DFT results

homogeneous gas-phase protolytic reaction between WOF4 and HCl producing WOClF3 and HF by PW6B95-D3(BJ)//ωB97X-D3(BJ) (remark: the same calculation in ωB97M-V missed its lab check on activation energies) => 298 K activation enthalpy for the singlet channel measured from the separated-reactant asymptote 47.6 kJ mol⁻¹
a-HfO2 with an OH site density of 6.7 sites/nm², reaction SiMe3(NEt2) → SiMe3* + NEt2* (SiMe3(NEt2) = (diethylamino)trimethylsilane), lateral cell area: 1.19 nm² by rev-vdW-DF2//r2SCAN+rVV10 (remark: not checked against measurements; a product has no bond to the surface, and might desorb; one patch of a glass that a learned potential made) => reaction energy from the separated reactants to the adsorbed products -0.39 eV